First-principles data

With DFT (r2SCAN), we obtain for In5N4P (R3m) (+2% uniaxial strain along [11-20]) a near-Fermi-level density of states (DOS, window half-width ≈ 0.2 eV) of 0.062 states/eV per atom, an E(ε) − E(0) of 2.361 meV/atom and a σ (uniaxial, tension positive) of 2.301 GPa.
Calculations on Al2WZr2 (#127) (at the lattice parameters of Zr2WSi2) with r2SCAN+SOC yield a near-Fermi-level density of states (DOS, window half-width ≈ 0.2 eV) of 0.652 states/eV per atom.
Calculations on OsAc2NaSe6 (#225) with BEEF-vdW yield a near-Fermi-level density of states (DOS, window half-width ≈ 0.2 eV) of 1.021 states/eV per atom.
With optB86b-vdW, we obtain for TiK2N2 (#164) (+1.2% isotropic strain within the (0001) plane) a near-Fermi-level density of states (DOS, window half-width ≈ 0.2 eV) of 0.475 states/eV per atom.
With PBEsol+SOC, we obtain for GdO2 (#136) a near-Fermi-level density of states (DOS, window half-width ≈ 0.2 eV) of 0.852 states/eV per atom, a maximum site-projected spin moment of 6.532 μB, a largest single-atom μ_orb (magnitude) of 0.038 μB and a relative energy vs. the C2/m polymorph of 373.2 meV/atom.
With DFT-PBEsol, we obtain for In2Rh4HfSi (#123) (+2% isotropic strain within the (001) plane) a near-Fermi-level density of states (DOS, window half-width ≈ 0.2 eV) of 0.619 states/eV per atom and a ⟨σ∥⟩ (tension positive) of 3.177 GPa.
With DFT-PBEsol, we obtain for SnAuSb (#216) (remark: doubtful) a near-Fermi-level density of states (DOS, window half-width ≈ 0.2 eV) of 0.315 states/eV per atom.
With hybrid DFT (HSE06), we obtain for BiIn2Sb (#11) (+1.5% isotropic strain within the (100) plane) a near-Fermi-level density of states (DOS, window half-width ≈ 0.2 eV) of 0.219 states/eV per atom.